DFT results

According to PBEsol, α-GeTe (-0.5% isotropic strain within the (11$\bar{2}$0) plane) (remark: without LO-TO splitting) has a top zone-centre optical mode of 121 cm^-1. In the lab, unstrained GeTe (rhombohedral, R3m) shows a highest zone-centre phonon of 122 cm⁻¹ (A1 mode, Raman).
At the PBEsol level, Li3Sb [P4/mmm] (remark: without LO-TO splitting) shows a top zone-centre optical mode of 369 cm^-1.
At the MACE-MPA-0 (machine-learned potential) level, YIn3Ga2N6 [P3m1] (remark: without LO-TO splitting) shows a top zone-centre optical mode of 533 cm^-1.
According to BLYP, RbBiO3 [Pm-3m] (remark: without LO-TO splitting) has a top zone-centre optical mode of 396 cm^-1.
According to PBEsol, BaPbSn$_2$O$_6$ [Amm2] ((001) in-plane biaxial strain of +1%, no out-of-plane cell relaxation) (remark: without LO-TO splitting) has a top zone-centre optical mode of 655 cm^-1.
According to PET-OMat-S (machine-learned potential), Ge$_2$Bi$_2$Te$_5$ [Cm] (remark: without LO-TO splitting) has a top zone-centre optical mode of 167 cm^-1.
According to MEAM (force field), Ni$_3$Pd [P6$_3$/mmc] (remark: without LO-TO splitting) has a top zone-centre optical mode of 272 cm^-1.
At the MACE-MPA-0 (machine-learned potential) level, CuPt-ordered GaP$_{0.5}$As$_{0.5}$ (+3% axial strain along [0001] at fixed cross-section) (remark: without LO-TO splitting) shows a top zone-centre optical mode of 317 cm^-1.